Calculated properties

| compound | functional | remark | rate per path of exchange with a surface atom (25 °C) [s⁻¹] | rate per path of exchange with a surface atom (100 °C) [s⁻¹] | rate per path of exchange with a surface atom (250 °C) [s⁻¹] | rate per path of exchange with a surface atom (400 °C) [s⁻¹] |
|---|---|---|---|---|---|---|
| single Mo adatom on Pd-substituted Cu(100) (Pd in 1/4 of the top layer) | transition-state theory on r²SCAN+rVV10 | not checked against measurements; the added element's arrangement is assumed; the prefactor is assumed, and may be tenfold off | 0.054 | 31 | 43000 | 2.4e+06 |
| isolated Ru adatom on Mo(100) | transition-state theory on RPBE with PBEsol's prefactor | the same calculation in r2SCAN+rVV10 missed its lab check on barriers; the prefactor is assumed, and may be tenfold off | 7.4e-08 | 0.00059 | 17 | 4900 |
| single Ru adatom on a pseudomorphic Ag bilayer on Ru(0001) | transition-state theory on r²SCAN+rVV10 | not checked against measurements; the adatom is metastable, as it's lower once it enters or rearranges the surface; the added element's arrangement is assumed; the prefactor is assumed, and may be tenfold off | 160 | 27000 | 1e+07 | 2.9e+08 |
| single Ru adatom on Sb-substituted Ta(110) (Sb in 1/4 of the top layer) | transition-state theory on r²SCAN+rVV10 | not checked against measurements; probably depends on the cell's size; the added element's arrangement is assumed; the prefactor is assumed, and may be tenfold off | 4300 | 250000 | 2.6e+07 | 3.5e+08 |
| single Ru adatom on Pt-substituted W(110) (Pt in 1/4 of the top layer) | transition-state theory on RPBE with r²SCAN+rVV10's prefactor | not checked against measurements; the added element's arrangement is assumed; the prefactor is assumed, and may be tenfold off | 0.0077 | 5.9 | 12000 | 770000 |